Simulation summary

Compound & Symmetry & Case & Method & Result & measured \\
\hline
trigonal Bi$_2$S & P-3m1 & - & r2SCAN+D4 & density 8.25 g/cm³; energy above competing phases 39 meV/atom; states at Fermi level 0.06 per eV per atom & - \\
monoclinic La$_3$Nd$_2$Sn$_4$ & P2$_1$/c & - & r2SCAN+rVV10 & density 6.77 g/cm³; energy above competing phases -2 meV/atom; states at Fermi level 0.40 per eV per atom & - \\
monoclinic Li$_4$NiFe$_3$(PO$_4$)$_4$ & Pm & - & r2SCAN+U & density 3.67 g/cm³; energy above competing phases 1 meV/atom & - \\
triclinic La$_7$ErNb$_{24}$O$_{72}$ & P1 & - & r²SCAN & density 5.18 g/cm³; energy above competing phases 28 meV/atom & - \\
monoclinic Bi$_5$Fe$_2$O$_{12}$ & C2/m & - & r2SCAN+rVV10 & density 8.72 g/cm³; energy above competing phases 40 meV/atom; cohesive energy 4.32 eV/atom; states at Fermi level 0.20 per eV per atom & - \\
rhombohedral La$_6$NbO$_{12}$ & R-3 & - & r2SCAN+rVV10 & density 6.14 g/cm³; energy above competing phases 57 meV/atom; cohesive energy 7.02 eV/atom; states at Fermi level 0.51 per eV per atom & - \\
orthorhombic Ti$_4$V$_3$Mn$_5$ & Amm2 & - & r²SCAN & density 6.04 g/cm³; energy above competing phases 24 meV/atom; cohesive energy 4.21 eV/atom; states at Fermi level 0.48 per eV per atom & - \\
D024 ZrPd$_3$ & - & non-spin-polarized & r²SCAN & density 10.65 g/cm³; cohesive energy 5.34 eV/atom; states at Fermi level 0.193 per eV per atom & - \\
tetragonal Ca$_2$Pt$_4$As$_2$P & I-4m2 & - & r²SCAN & density 10.16 g/cm³; energy above competing phases 34 meV/atom; cohesive energy 4.96 eV/atom; states at Fermi level 0.61 per eV per atom & - \\
CrIrO4 & Cmmm & - & r2SCAN+U & density 8.35 g/cm³; energy above competing phases -4 meV/atom; states at Fermi level 0.36 per eV per atom & - \\
Na4HfSe4 & P42/nmc & - & r2SCAN+rVV10 & density 4.04 g/cm³; energy above competing phases 81 meV/atom; cohesive energy 3.80 eV/atom & - \\
tetragonal Ag$_2$GaBSe$_4$ & I-4 & - & r2SCAN+rVV10 & density 5.88 g/cm³; energy above competing phases 24 meV/atom; cohesive energy 3.63 eV/atom & - \\
L12 TaIr3 & Pm-3m & - & r²SCAN & density 21.26 g/cm³; energy above competing phases -158 meV/atom; cohesive energy 8.05 eV/atom; states at Fermi level 0.29 per eV per atom & density 20.6 g/cm³ (approximate) \\
hexagonal Mg$_2$RuGa & P6$_3$/mmc & - & r²SCAN & density 5.22 g/cm³; energy above competing phases 21 meV/atom; cohesive energy 3.35 eV/atom; states at Fermi level 0.47 per eV per atom & - \\
HfCu6Si2 & P4/mmm & - & r2SCANh & density 8.79 g/cm³; energy above competing phases 55 meV/atom & - \\
tetragonal MgBeSi$_2$P$_4$ & I-42m & - & r2SCAN+rVV10 & density 2.40 g/cm³; energy above competing phases 81 meV/atom; cohesive energy 4.09 eV/atom & - \\